We ran HSE06 on a fourfold-coordinated vacancy in polar HfO2 at Δμ(O) = −3 eV and found that its depth of the first electron is 2.59 eV, its relaxation energy of the first electron is 1.36 eV, its optical depth of the first electron is 3.95 eV and its binding energy is 0.000 eV.
When N2NiTh [Cmcm, no. 63] is calculated with r2SCAN, the density is 9.71 g/cm³, the energy above competing phases is 52 meV/atom, the cohesive energy is 6.08 eV/atom and the states at Fermi level is 0.35 per eV per atom.
When a (0001)-oriented surface of K2Si4O9 (potassium tetrasilicate) [P-3, no. 147] is calculated with r2SCAN+rVV10, the surface energy is 0.32 J/m2.
When KNa5O3 [P4/nmm, no. 129] is calculated with r2SCAN, the volume is 14.6 Å³/atom.